Computed values

Crystal & System & Method & Remark & Length of the newly formed Ge–H bond in the product [Å] \\
\hline
Si0.5Ge0.5(100)-(2×1), with one Cl on each dimer atom & etch step (*Ge)(*Si)(*SiCl)GeCl + H(g) → (*Si)(*SiCl)GeHCl + *Ge• (H• breaking the Ge-Ge back bond), at a site with one Ge that starts bonded to Cl at 2.16, Si at 2.40, Si at 2.47 and Ge at 2.44 Å, whose 2.44 Å bond breaks, 1.22 nm² cell & r²SCAN+rVV10 & one random arrangement of the alloy & 1.54 \\